Computed values

## MoSiC2 (P63mc), under biaxial strain of +2% in the (0001) plane, other dimensions fixed
PBE results
remark: doubtful: the average over energy may be far from the value at the Fermi level itself, and can even change the other way
mean density of states in a window of roughly ±0.2 eV centred on E_F: 0.348 states/eV per atom

## TaMo3 (Cmmm)
r2SCAN results
mean density of states in a window of roughly ±0.2 eV centred on E_F: 0.440 states/eV per atom
average electron speed at the Fermi level: 7.039 10⁵ m/s

## Li2AgP (P63/mmc), under an applied pressure of 1.5 GPa
revPBE results
mean density of states in a window of roughly ±0.2 eV centred on E_F: 0.063 states/eV per atom

## Nb4N2O (P-6m2)
PBEsol results
mean density of states in a window of roughly ±0.2 eV centred on E_F: 0.554 states/eV per atom

## TiPb2NbO6 (Pmm2)
PBEsol results
mean density of states in a window of roughly ±0.2 eV centred on E_F: 0.244 states/eV per atom

## Pt3IrAl4 (R3), uniaxially strained by +2% along [0001]
revPBE results
mean density of states in a window of roughly ±0.2 eV centred on E_F: 0.466 states/eV per atom

## Hf2Zr2CN3 (R3m)
LDA results
mean density of states in a window of roughly ±0.2 eV centred on E_F: 0.284 states/eV per atom

## TaAsI (P3m1)
rev-vdW-DF2 results
mean density of states in a window of roughly ±0.2 eV centred on E_F: 0.695 states/eV per atom
average electron speed at the Fermi level: 4.044 10⁵ m/s